MgMnCl₄ (P2/m)
functional: PBEsol
maximum spin magnetic moment on a single atom: 4.323 Bohr magnetons

RuYF₆ (R3̄m), using the RuAuF₆ cell parameters
functional: r2SCAN
remark: doubtful
maximum spin magnetic moment on a single atom: 0.722 Bohr magnetons

Mg₅CoS₆ (C2/m)
functional: TASK
maximum spin magnetic moment on a single atom: 2.560 Bohr magnetons

HfVO₄ (C2/m)
functional: vdW-DF-cx
maximum spin magnetic moment on a single atom: 0.949 Bohr magnetons

Lu₂Mn₂O₃Se₂ (I4/mmm), using the Lu₂Fe₂O₃Se₂ cell parameters
functional: HSE06
maximum spin magnetic moment on a single atom: 4.018 Bohr magnetons

CoZn₂Se₂O₉ (P2₁/m)
functional: r2SCAN
maximum spin magnetic moment on a single atom: 2.660 Bohr magnetons

GdAgSe2 (I41md), at 6 GPa
functional: HSE12
maximum spin magnetic moment on a single atom: 6.872 Bohr magnetons

BaSrFe2O6 (P4/mmm), +4.5% shear strain between [001] and [100]
functional: HSE06
maximum spin magnetic moment on a single atom: 3.739 Bohr magnetons

K₂VCl₃F (Immm), ferromagnetic (110) sheets with alternating magnetization
functional: HSE06
maximum spin magnetic moment on a single atom: 2.671 Bohr magnetons

Ca₂MnBr₆ (R3̄)
functional: PBEsol+U+SOC
maximum spin magnetic moment on a single atom: 4.612 Bohr magnetons
maximum on-site orbital magnetic moment (absolute value): 0.004 Bohr magnetons

KFeO₆I (P312), pressurized to 5 GPa
functional: PBEsol+SOC
maximum spin magnetic moment on a single atom: 1.677 Bohr magnetons
maximum on-site orbital magnetic moment (absolute value): 0.003 Bohr magnetons

C₆H₁₆CoN₁₀O₈ (P1̄), (001) in-plane biaxial strain of +2.4%
functional: r2SCAN+rVV10
maximum spin magnetic moment on a single atom: 2.680 Bohr magnetons

TiHf₂VO₈ (C222)
functional: HSE06
maximum spin magnetic moment on a single atom: 0.875 Bohr magnetons

CrO (P42/mmc), -2.4% biaxial strain in the (001) plane, other dimensions held
functional: HSE06
maximum spin magnetic moment on a single atom: 3.374 Bohr magnetons

MnGe₃SSe₃ (Cm)
functional: PBEsol+U
remark: not the ground state
maximum spin magnetic moment on a single atom: 4.559 Bohr magnetons

SrV₂MoO₈ (C2/m)
functional: PBEsol+U
maximum spin magnetic moment on a single atom: 1.199 Bohr magnetons